Calculations on Hg2GeSiAs4 (I-4) with HSE06 yield a calculated bandgap energy of 0.10 eV.
Calculations on C11H18O4 (P21) with HSE06 yield a calculated bandgap energy of 6.16 eV.
Calculations on SnB5O7F3 (Cmc21) with HSE06 yield a calculated bandgap energy of 6.27 eV.
Calculations on Li2NbVS4 (lithium niobium vanadium sulfide) (P-6m2) with HSE06 yield a calculated bandgap energy of 0.50 eV.